DFT results

PtSn4 in Ccce, +0.75% shear strain between [010] and [001] by HSE12s => mean density of states in a window of roughly ±0.2 eV centred on EF 0.249 states/eV per atom, total energy per atom referenced to zero strain 0.144 meV per atom, σ_shear 0.228 GPa
fcc Ar, under 3 GPa by HSE06+BSE => ground-state direct-exciton binding energy 1.652 eV, spectral position of the lowest-energy bright exciton 9.093 eV, index of refraction n at a wavelength of 589 nm accounting for electron-hole attraction 1.535; vs lab value: Ar (solid, Fm-3m) at ambient pressure: exciton binding energy 2.08 eV (20 K, n = 1 exciton, including central cell correction, vacuum ultraviolet reflectance), refractive index 1.291 (at 589 nm, 20 K)
Zn4O3S in I-42m, -1.6% uniaxial strain along [110] by B3LYP => computed minimum vertical band gap 2.614 eV
HfNi₄S₄ in I-42m by HSE06 => computed bandgap energy 0.00 eV
Ca4FeNi2C5 in C2/m, +3% biaxial strain in the (001) plane by PBEsol (remark: not the ground state) => maximum first-shell bond length around calcium 3.268 Å, strain perpendicular to the (001) plane -3.282 %
TaMnPd₆ in P4/mmm by PET-OMat-S (machine-learned potential) => C44 101.2 GPa, νH 0.293, polycrystalline longitudinal elastic wave velocity vl 4.815 km/s, transverse wave speed cT in a polycrystalline solid 2.606 km/s, θD from elastic constants 348.4 K
Y₆TaO₁₂ in R-3 by PBEsol => formation enthalpy -3.49 eV per atom
TaV4Mo in Cmmm by PBEsol => mean density of states in a window of roughly ±0.2 eV centred on EF 1.256 states/eV per atom, Hill shear modulus 62.89 GPa, E_VRH 171.5 GPa, νH 0.364, polycrystalline longitudinal elastic wave velocity vl 5.597 km/s, transverse wave speed cT in a polycrystalline solid 2.591 km/s
U₂NiHgSn₂ in P-6m2 by SOGGA11 => magnetic moment 0.00 μ_B/atom
chalcopyrite CuAlSe₂ in I-42d, under uniaxial strain of +1% in the [001] direction, other dimensions fixed by HSE06 => electron effective mass m* 0.16 m_0
Pd6BiTe2 in I4mm by TM (remark: doubtful: it includes the strain energy of another functional's geometry) => formation enthalpy -0.32 eV per atom
KRhF₆ in R-3 by HSE06 => max. atomic spin moment ms 1.357 μ_B
WMoSSe₃ in P2₁/m, under 1.5 GPa by HSE06@PBE => computed minimum vertical band gap 1.644 eV
YSc₂Hf₃N₆ in C2/m, +3% isotropic strain within the (010) plane by r2SCAN => unit cell dimension a 5.755 Å, unit-cell edge length b 9.541 Å, c lattice constant 5.787 Å, density 8.843 g/cm³, mean NN distance 2.262 Å, minimum distance from N to its nearest neighbors 2.214 Å
CaBiPO6 in P312 by HSE06 => volume per atom 12.3 Å³ per atom
AlCoAg14 in Cmmm by HSE06 => mean density of states in a window of roughly ±0.4 eV centred on EF 0.228 states/eV per atom, spin polarization near the Fermi level -2.14 %, max. atomic spin moment ms 2.051 μ_B